Calculated properties

S4 Zr3 in Cmmm, #65, ε_biax = +1.5% in the (100) plane by PBE => density of states within about 0.2 eV of the Fermi level 0.503 states/eV per atom, mean in-plane stress, positive in tension 2.323 GPa
Mo5 Nb2 Ti1 in Cm, #8, (001) in-plane biaxial strain of -2.4%, no out-of-plane cell relaxation by LDA => density of states within about 0.2 eV of the Fermi level 0.621 states/eV per atom
Co1 Ge2 Ir1 Mn2 in P-6m2, #187, ε_biax = +2% in the (0001) plane by LDA => density of states within about 0.2 eV of the Fermi level 0.750 states/eV per atom, spin polarisation near the Fermi level -2.84 %, largest spin moment on one atom 2.789 μB
Al1 Cu1 Te2 in Amm2, #38 by r2SCAN => density of states within about 0.2 eV of the Fermi level 0.224 states/eV per atom, mean Fermi velocity 8.957 10⁵ m/s